Simulation summary

Formula & Space group & Case & Theory & Remark & Mean distance to the nearest neighbour [Å] & Distance between the film's outermost nuclei [Å] & Shortest distance between two atoms [Å] \\
\hline
Ta2NbRu3 & P4/mmm & (110) surface, 8.6 Å film & DFT-r2SCAN & - & 2.625 & 6.783 & 2.532 \\
Pd$_4$Te (110) surface & P$\bar{4}$2$_1$c, tetragonal & 15.2-Å-thick slab & DFT-r2SCAN & - & 2.619 & 13.66 & 2.569 \\
Ba$_3$O$_2$ (110) surface & I4$_1$md, tetragonal & 10.9-Å-thick slab & DFT-r2SCAN & - & 2.433 & 10.46 & 2.294 \\
Hf$_6$GeAs$_2$ (10$\bar{1}$0) surface & P$\bar{6}$2m, hexagonal & 12.4-Å-thick slab & DFT-r2SCAN & - & 2.737 & 10.88 & 2.659 \\
Mo$_3$IrPt$_2$ (100) surface & P2/m, monoclinic & 14.6-Å-thick slab & DFT-r2SCAN & - & 2.699 & 12.87 & 2.645 \\
Ir4Ni & I4/m & (100) surface, 14.9 Å film & DFT-r2SCAN & - & 2.625 & 14.11 & 2.580 \\
In$_3$Se (10$\bar{1}$0) surface & R$\bar{3}$m, rhombohedral & 6.8-Å-thick slab & DFT-r2SCAN & - & 2.908 & 6.740 & 2.788 \\
Ta$_2$MoFe (110) surface & Fm$\bar{3}$m, cubic & 6.6-Å-thick slab & DFT-r2SCAN & doubtful & 2.632 & 4.393 & 2.560 \\
Hf$_2$Ti$_4$In$_3$ (100) surface & C2/m, monoclinic & 20.7-Å-thick slab & DFT-r2SCAN & - & 2.885 & 19.31 & 2.787 \\
CaMgS2 & Cmcm & (001) surface, 8.2 Å film & DFT-HSE06 & - & 2.540 & 5.700 & 2.424 \\
CaY$_2$Ru (110) surface & P4/mmm, tetragonal & 4.8-Å-thick slab & DFT-r2SCAN & - & 2.945 & 2.711 & 2.710 \\
Ba$_2$CaNbO$_6$ (010) surface & C2/m, monoclinic & 11.9-Å-thick slab & DFT-r2SCAN & - & 2.156 & 11.26 & 1.860 \\